First-principles data

detailed balance with unit sticking on rev-vdW-DF2 predicts that Al(CH3)2Cl(ads) on Cu(111) (remark: this method missed its lab check on binding energies) has a log10 k_des (s⁻¹) at 200 °C of 6.7, a log10 k_des (s⁻¹) at 300 °C of 8.5 and a log10 k_des (s⁻¹) at 400 °C of 9.7. HSE06 (relaxed in HSE06) predicts that N_O in a-InGaZnO4 (O site originally coordinated by Ga (1.82 Å) and two In (2.10 and 2.11 Å)) (remark: a learned potential made the glass; not checked against measurements, and a related check on crystals missed; the RPA puts such levels lower in energy; one site in one model) has a (-1/+1) level's depth below the conduction band minimum of 0.80 eV. HSE06-D3(BJ)//r2SCAN+rVV10 with a CCSD(T) cluster correction gives the etch step (*O)SiF3 + MeOH(g) → *OH + SiF3(OCH3)(g) (MeOH breaking the last Si-O back bond; once the site has reacted with 2 HF) on α-cristobalite SiO2 cut along the (101) plane and hydroxylated to 4.9 Q³ Si–OH groups per nm² (cell area 1.63 nm²) (remark: r2SCAN+rVV10 missed its lab check on barriers; a higher saddle may lie on the way; the saddle covers only a later part of the step; the saddle covers only part of the step) an energy barrier for the back reaction from the adsorbed product complex of 1.06 eV. HSE06//r2SCAN+rVV10 gives the removal of one surface atom as HfCl4(g) on initially bare monoclinic HfO2(-111), after replacing 5.3 O per nm² by 2 Cl each (1.31 nm² cell) (remark: not checked against measurements; a rebuilt layer, which a real surface needn't reach; an upper bound) a removal energy at the easiest site found, with any ligands taken from the surface of 0.51 eV. r2SCAN+rVV10 gives the reaction Si-H* + SiH4 → Si-SiH3* + H2 on hydrogen-terminated silicon (110) surface with one H atom on each topmost Si (surface cell area 1.25 nm²) a length of the new Si-Si bond in the product of 2.35 Å. vdW-DF2 predicts that Hf(NEt2)4 adsorbed on Ru(0001), with a full layer of H in fcc hollows (coverage 0.63 per nm², reacted: HfC16H41N4 (with H from the surface, unbound)) (remark: not checked against measurements; other products may be lower) has an energy change on reactive adsorption of the gas-phase molecule (negative if exothermic) of -1.45 eV.